Computed values

[MACE-MPA-0 (machine-learned potential)] barium strontium niobium oxide BaSr2Nb3O9 (P4/mmm, no. 123): B0 = 166 GPa
[PET-OMat-S (machine-learned potential)] vanadium tungsten nitride VWN2 (Pmm2, no. 25): Voigt–Reuss–Hill shear modulus = 202.1 GPa, polycrystalline Young's modulus (Hill) = 509.6 GPa, Voigt-Reuss-Hill Poisson ratio ν_VRH = 0.261, polycrystalline longitudinal elastic wave velocity vl = 7.388 km/s, polycrystalline transverse sound velocity = 4.203 km/s, Debye temperature from elastic wave velocities = 655.9 K
[DFT-PBEsol] NiAs-type MnSe, under uniaxial strain of -0.5% in the [1-100] direction: maximum atom-resolved spin moment = 3.912 μ_B
[r2SCAN+D3(BJ)] BeZnS2 (P3m1): electron effective mass m* = 0.63 m0